Computed values

LC-ωPBE-D3(BJ)/SMD//B3LYP-D4 gives the HF-induced Ge-Ge cleavage of the SiGe model cluster GeH(GeH3)(SiH3)-GeH3 in water (adduct-free direct pathway, 1 M etchant, 3 added explicit waters) (remark: this method missed its lab check; the change with temperature is unreliable; ωB97M-V's barriers for Ge and SiGe are far above those from measured etch rates) a log10 of the Eyring rate per bond in s⁻¹ (80 °C, 1 mol/L of etchant) of -14.8.

LC-ωPBE-D3(BJ)/SMD//B3LYP-D4 predicts that the aqueous cleavage of the Si-N bond of Si(OH)-NH at a corner of the cage Si4(NH)6, whose other corners bear H (a cluster model of silicon nitride) by HF (3 further explicit waters, etchant at 1 mol/L, associative path) (remark: this method missed its lab check; the change with temperature is unreliable; ωB97M-V's Si-N barriers are far below those from measured etch rates) has a log10 of the Eyring rate per bond in s⁻¹ (80 °C, 1 mol/L of etchant) of 10.1.

LC-ωPBE-D3(BJ)/SMD//B3LYP-D4 gives HF2⁻-induced splitting of GeH2(OH)-SnH3 (GeSn model cluster) at its Ge–Sn bond under aqueous conditions (adduct-free direct pathway, 1 M etchant, 3 added explicit waters) (remark: this method missed its lab check; the change with temperature is unreliable) a log10 of the Eyring rate per bond in s⁻¹ (80 °C, 1 mol/L of etchant) of -6.5.

ωB97M-V/C-PCM//B3LYP-D4 predicts that the aqueous cleavage of the Al-O bond of Al(OH)2(H2O)-OSi(OH)3 (a cluster model of a silicate of Al) by two HF (explicit solvation by 3 extra waters, 1 molar etchant in preassociated form, bond from metal to entering group formed first) (remark: this method missed its lab check; the change with temperature is unreliable; the metal has fewer neighbors than in many solids, so may react far more easily than its film; the metal may hold too few waters; ωB97M-V's barriers on metals are below measured ones; forms with a further bridge, which can be much lower, were left out) has a log10 of the Eyring rate per bond in s⁻¹ (80 °C, 1 mol/L of preassociated etchant) of 6.0.

r2SCAN-D4/SMD//B3LYP-D4 gives the aqueous oxidation of the Si-C bond of Si(OH)3-CH2SiH3 (a cluster model of SiC or SiCO) by H2O2 (stepwise oxidation mechanism, 3 additional explicit waters, etchant concentration 1 mol/L) (remark: this method missed its lab check; the change with temperature is unreliable) a log10 of the Eyring rate per bond in s⁻¹ (80 °C, 1 mol/L of etchant) of -5.8.

LC-ωPBE-D3(BJ)/SMD//B3LYP-D4 gives the aqueous oxidation of the Si-H bond of Si(GeH3)(SiH3)2-H (a cluster model of SiGe) by peracetic acid (3 further explicit waters, etchant at 1 mol/L, one-step oxidation) (remark: this method missed its lab check; the change with temperature is unreliable; B3LYP-D4 and ωB97M-V disagree, so the saddle may be misplaced) a log10 of the Eyring rate per bond in s⁻¹ (80 °C, 1 mol/L of etchant) of -12.7.

LC-ωPBE-D3(BJ)/SMD//B3LYP-D4 gives the aqueous cleavage of the Si-O bond of SiF3-OSi(OSiH3)3 (a cluster model of SiO2) by HF2⁻ (3 further explicit waters, etchant at 1 mol/L, associative path) (remark: this method missed its lab check; the change with temperature is unreliable; rough, as its top isn't a saddle) a log10 of the Eyring rate per bond in s⁻¹ (80 °C, 1 mol/L of etchant) of 6.9.

PBE0-D3(BJ)/SMD//B3LYP-D4 gives the cleavage of the Ge–S bond by H3PO4 in water for the GeH2(OH)-SGeH3 cluster model of GeS2 (adduct-free direct pathway, 1 M etchant, 3 added explicit waters) (remark: this method missed its lab check; the change with temperature is unreliable) a log10 of the Eyring rate per bond in s⁻¹ (80 °C, 1 mol/L of etchant) of -0.1 and a log10 of the Eyring rate per bond in s⁻¹ (160 °C, 1 mol/L of etchant) of 0.4.

DLPNO-CCSD(T)/CBS//B3LYP-D4 plus ωB97M-V/SMD solvation predicts that the aqueous cleavage of the Ge-O bond of GeH2(SiH3)-OH (a cluster model of SiGe) by acid hydrolysis with H3O⁺ (3 further explicit waters, etchant at 1 mol/L, associative path) (remark: this method missed its lab check; the change with temperature is unreliable) has a log10 of the Eyring rate per bond in s⁻¹ (80 °C, 1 mol/L of etchant) of 5.7 and a log10 of the Eyring rate per bond in s⁻¹ (160 °C, 1 mol/L of etchant) of 5.3.

PBE0-D3(BJ)/SMD//B3LYP-D4 gives the aqueous cleavage of the Zr-O bond of Zr(OH)3-OZr(OH)3 (a cluster model of ZrO2) by H2PO4⁻ (3 further explicit waters, etchant at 1 mol/L, a path on which the metal first binds the new group) (remark: this method missed its lab check; the change with temperature is unreliable; the metal has fewer neighbors than in many solids, so may react far more easily than its film; the metal may hold too few waters; ωB97M-V's barriers on metals are below measured ones; forms with a further bridge, which can be much lower, were left out) a log10 of the Eyring rate per bond in s⁻¹ (80 °C, 1 mol/L of etchant) of 6.2 and a log10 of the Eyring rate per bond in s⁻¹ (160 °C, 1 mol/L of etchant) of 7.3.

PBE0-D3(BJ)/SMD//B3LYP-D4 gives the cleavage of the Si-N bond in Si(NH2)3-NHSi(OH)3 (a Si3N4 model cluster) by aqueous F⁻ (3 additional explicit water molecules, 1 M etchant, associative mechanism) (remark: this method missed its lab check; the change with temperature is unreliable; ωB97M-V's Si-N barriers are far below those from measured etch rates) a log10 of the Eyring rate per bond in s⁻¹ (80 °C, 1 mol/L of etchant) of 3.4.

PBE0-D3(BJ)/SMD//B3LYP-D4 predicts that the aqueous cleavage of the Si-N bond of SiCl(OH)2-NHSiH3 (a cluster model of nitride with leftover Cl) by HF (3 additional explicit water molecules, 1 M etchant, associative mechanism) (remark: this method missed its lab check; the change with temperature is unreliable; ωB97M-V's Si-N barriers are far below those from measured etch rates) has a log10 of the Eyring rate per bond in s⁻¹ (80 °C, 1 mol/L of etchant) of 4.7.

r2SCAN-D4/SMD//B3LYP-D4 predicts that the aqueous oxidation of the Si-Ge bond of Si(OSiH3)2(GeH3)-GeH3 (a cluster model of SiGe under its native oxide) by HO2⁻ (3 further explicit waters, etchant at 1 mol/L, multistep oxidation) (remark: this method missed its lab check; the change with temperature is unreliable; rough, as its top isn't a saddle; ωB97M-V's barriers for Ge and SiGe are far above those from measured etch rates) has a log10 of the Eyring rate per bond in s⁻¹ (80 °C, 1 mol/L of etchant) of 6.5.

LC-ωPBE-D3(BJ)/SMD//B3LYP-D4 gives the aqueous-phase hydrolysis of the Si-O linkage by H3O⁺ in the SiF3-OSi(OSiH3)3 cluster representing SiO2 (3 additional explicit water molecules, 1 M etchant, associative mechanism) (remark: this method missed its lab check; the change with temperature is unreliable; probably too high, as the hydronium must stay beside the bond) a log10 of the Eyring rate per bond in s⁻¹ (80 °C, 1 mol/L of etchant) of 1.0 and a log10 of the Eyring rate per bond in s⁻¹ (160 °C, 1 mol/L of etchant) of 1.0.

PBE0-D3(BJ)/SMD//B3LYP-D4 predicts that H3PO4-mediated aqueous Si–O bond hydrolysis in the Si(OSiH3)2(NH2)-OSiH3 cluster model of SiO_xN_y (3 additional explicit water molecules, 1 M etchant, associative mechanism) (remark: this method missed its lab check; the change with temperature is unreliable) has a log10 of the Eyring rate per bond in s⁻¹ (80 °C, 1 mol/L of etchant) of 6.2 and a log10 of the Eyring rate per bond in s⁻¹ (160 °C, 1 mol/L of etchant) of 5.4.

r2SCAN-D4/SMD//B3LYP-D4 predicts that the aqueous cleavage of the Si-F bond of Si(OSiH3)3-F (a cluster model of fluorinated SiO2) by OH⁻ (3 additional explicit water molecules, 1 M etchant, associative mechanism) (remark: this method missed its lab check; the change with temperature is unreliable; rough, as its top isn't a saddle) has a log10 of the Eyring rate per bond in s⁻¹ (80 °C, 1 mol/L of etchant) of 5.2.

ωB97M-V/C-PCM//B3LYP-D4 predicts that the aqueous cleavage of the Si-Si bond of SiH(OH)-Si on an edge of a ten-atom cage cut from silicon and capped with H, as on a (100) face (a cluster model of silicon) by HF2⁻ (3 further explicit waters, etchant at 1 mol/L, associative path) (remark: this method missed its lab check; the change with temperature is unreliable; the vibrations don't confirm a saddle) has a log10 of the Eyring rate per bond in s⁻¹ (80 °C, 1 mol/L of etchant) of 3.3.

ωB97M-V/C-PCM//B3LYP-D4 predicts that the oxidation of the Ge-Si bond in the SiGe cluster model GeHF2-SiH3 by aqueous peracetic acid (stepwise oxidation mechanism, 3 additional explicit waters, etchant concentration 1 mol/L) (remark: this method missed its lab check; the change with temperature is unreliable; ωB97M-V's barriers for Ge and SiGe are far above those from measured etch rates) has a log10 of the Eyring rate per bond in s⁻¹ (80 °C, 1 mol/L of etchant) of -1.6.

ωB97M-V/C-PCM//B3LYP-D4 predicts that HF2⁻-induced splitting of Si(OH)3-NHSi(CH3)3 (SiCN model cluster) at its Si–N bond under aqueous conditions (3 additional explicit water molecules, 1 M etchant, associative mechanism) (remark: this method missed its lab check; the change with temperature is unreliable; ωB97M-V's Si-N barriers are far below those from measured etch rates) has a log10 of the Eyring rate per bond in s⁻¹ (80 °C, 1 mol/L of etchant) of 2.9.

r2SCAN-D4/SMD//B3LYP-D4 predicts that the aqueous cleavage of the B-O bond of B(OH)2-OPO(OH)2 (a cluster model of borophosphosilicate glass) by OH⁻ (3 additional explicit water molecules, 1 M etchant, associative mechanism) (remark: this method missed its lab check; the change with temperature is unreliable) has a log10 of the Eyring rate per bond in s⁻¹ (80 °C, 1 mol/L of etchant) of 8.6.

r2SCAN-D4/SMD//B3LYP-D4 predicts that aqueous-phase H2PO4⁻ attack cleaving the Ti–N linkage of the Ti(OH)3-NHTi(OH)3 cluster representing an oxidized titanium nitride surface (pathway with the entering group first bound to the metal, at 1 M etchant with 3 more explicit waters) (remark: this method missed its lab check; the change with temperature is unreliable; the metal has fewer neighbors than in many solids, so may react far more easily than its film; the metal may hold too few waters; ωB97M-V's barriers on metals are below measured ones; forms with a further bridge, which can be much lower, were left out) has a log10 of the Eyring rate per bond in s⁻¹ (80 °C, 1 mol/L of etchant) of 9.7 and a log10 of the Eyring rate per bond in s⁻¹ (160 °C, 1 mol/L of etchant) of 10.5.

ωB97M-V/C-PCM//B3LYP-D4 predicts that Si nitride Si-N bond cleavage by HF2⁻ (Si(OH)3-N(SiH3)2 cluster, aqueous phase) (3 additional explicit water molecules, 1 M etchant, associative mechanism) (remark: this method missed its lab check; the change with temperature is unreliable; ωB97M-V's Si-N barriers are far below those from measured etch rates) has a log10 of the Eyring rate per bond in s⁻¹ (80 °C, 1 mol/L of etchant) of 0.6.

ωB97M-V/C-PCM//B3LYP-D4 predicts that the oxidative attack of CH3C(O)OOH on the Si–H bond of the SiGe model cluster Si(GeH3)(SiH3)(OH)-H in aqueous solution (stepwise oxidation mechanism, 3 additional explicit waters, etchant concentration 1 mol/L) (remark: this method missed its lab check; the change with temperature is unreliable) has a log10 of the Eyring rate per bond in s⁻¹ (80 °C, 1 mol/L of etchant) of -5.2.

ωB97M-V/C-PCM//B3LYP-D4 predicts that the cleavage of the Si-N bond in SiF3-NHSiH3 (a Si3N4 model cluster) by aqueous F⁻ (no further explicit waters, etchant at 1 mol/L, associative path) (remark: this method missed its lab check; the change with temperature is unreliable; rough, as its top isn't a saddle; with so few waters the separated reactants lie too high, so the etchant seems too reactive; ωB97M-V's Si-N barriers are far below those from measured etch rates) has a log10 of the Eyring rate per bond in s⁻¹ (80 °C, 1 mol/L of etchant) of -18.9.